PrNiBi (space group F-43m), compare: mixture | BEEF-vdW | formation energy calculated with the BEEF-vdW functional: -0.621 eV/atom | BEEF-vdW ensemble standard deviation of the formation energy: 0.133 eV/atom | ensemble spread of the energy of decomposition into competing phases: 63 meV per atom | fraction of ensemble samples in which its formation from the competing phases is energetically favourable: 55 %
MoAl4 (space group Cm), compare: mixture | BEEF-vdW | formation energy calculated with the BEEF-vdW functional: -0.245 eV/atom | BEEF-vdW ensemble standard deviation of the formation energy: 0.050 eV/atom | ensemble spread of the energy of decomposition into competing phases: 48 meV per atom | fraction of ensemble samples in which its formation from the competing phases is energetically favourable: 24 %
CoSbS (cobalt sulfoantimonide) (space group P2_13), compare: mixture | BEEF-vdW | formation energy calculated with the BEEF-vdW functional: -0.281 eV/atom | BEEF-vdW ensemble standard deviation of the formation energy: 0.116 eV/atom | ensemble spread of the energy of decomposition into competing phases: 137 meV per atom | fraction of ensemble samples in which its formation from the competing phases is energetically favourable: 77 %
ScHf2N3 (space group P-3m1), compare: mixture | BEEF-vdW | formation energy calculated with the BEEF-vdW functional: -1.745 eV/atom | BEEF-vdW ensemble standard deviation of the formation energy: 0.236 eV/atom | ensemble spread of the energy of decomposition into competing phases: 4 meV per atom | fraction of ensemble samples in which its formation from the competing phases is energetically favourable: 1 %
Ag6InSb (space group Pmm2), compare: mixture | BEEF-vdW | formation energy calculated with the BEEF-vdW functional: 0.000 eV/atom | BEEF-vdW ensemble standard deviation of the formation energy: 0.053 eV/atom | ensemble spread of the energy of decomposition into competing phases: 54 meV per atom | fraction of ensemble samples in which its formation from the competing phases is energetically favourable: 31 %
WP2 (space group Cmc21), compare: structure | BEEF-vdW | formation energy calculated with the BEEF-vdW functional: -0.347 eV/atom | BEEF-vdW ensemble standard deviation of the formation energy: 0.154 eV/atom | standard deviation σ of ΔE vs. the lower-energy crystal structure in the trial report: 76 meV per atom | ensemble fraction with E < E(lower structure reported in the trial): 54 %
Ge2Sb2Se5 (space group P-3m1), compare: mixture | BEEF-vdW (remark: relaxed again to a volume 10% larger than its try's) | formation energy calculated with the BEEF-vdW functional: -0.233 eV/atom | BEEF-vdW ensemble standard deviation of the formation energy: 0.048 eV/atom | ensemble spread of the energy of decomposition into competing phases: 28 meV per atom | fraction of ensemble samples in which its formation from the competing phases is energetically favourable: 19 %
La3InC (space group Pm-3m), compare: mixture | BEEF-vdW | formation energy calculated with the BEEF-vdW functional: -0.328 eV/atom | BEEF-vdW ensemble standard deviation of the formation energy: 0.114 eV/atom | ensemble spread of the energy of decomposition into competing phases: 26 meV per atom | fraction of ensemble samples in which its formation from the competing phases is energetically favourable: 32 %
Sc2BiSe (space group R-3m), compare: mixture | BEEF-vdW | formation energy calculated with the BEEF-vdW functional: -1.054 eV/atom | BEEF-vdW ensemble standard deviation of the formation energy: 0.204 eV/atom | ensemble spread of the energy of decomposition into competing phases: 24 meV per atom | fraction of ensemble samples in which its formation from the competing phases is energetically favourable: 1 %